First-principles data

## MgBe2H6 (space group C2/c)
r2SCANh results
remark: the crystal is unstable
reaction energy for H2 evolution: 0.21 eV per molecule

## monoclinic Cs2RuH8 (space group C2/c)
DFT-r2SCAN results
reaction energy for H2 evolution: 0.37 eV per molecule
first-step weight loss due to H2 release: 0.90 %